{"formula": "CaBa2B6O12", "sg": "R-3", "xc": "r2SCAN", "shear modulus [GPa]": 26, "E-modulus [GPa]": 68}
{"formula": "TaNb2O12P2F", "sg": "P21/c", "xc": "r²SCAN+rVV10", "shear modulus [GPa]": 59, "E-modulus [GPa]": 138}